First-principles data

- pristine Si(001)(2×1), band of the symmetric Si-Cl stretch of Cl bonded to Si (mixed with the skeletal bend at SiH bonded to C and two Cl; one mode per cell) at the reacting site after the step SiH2Cl2(g) → SiHCl2* + H* (at the two atoms of one dimer (bare Si and bare C)), A_cell = 2.4 nm²: DFT (PBEsol) (remark: the product may have lower forms) ω_harm 494 cm^-1
- a-SiO2 terminated by OH at an areal density of 4.1 nm⁻², band of the Si-O stretch of O bonded to Hf and Si (one mode per cell) at the reacting site after the step O-H* + Hf(NEtMe)4 → O-Hf(NEtMe)3* + HNEtMe, A_cell = 1.5 nm²: rev-vdW-DF2 (remark: such values missed their lab check in r2SCAN+rVV10; one small patch, and a learned potential made the glass; the product may have lower forms) ω_harm 1039 cm^-1
- β-Si3N4(0001) functionalized with NH2 at 6.0/nm² and NH at 6.0/nm², band of the bend of NH bonded to two Si (2 modes per cell) at the reacting site before the step Mo(CO)6 → Mo(CO)5* + CO, A_cell = 1.5 nm²: DFT (PBEsol) (remark: such values missed their lab check in r2SCAN+rVV10) intensity-weighted mean harmonic frequency 1185 cm^-1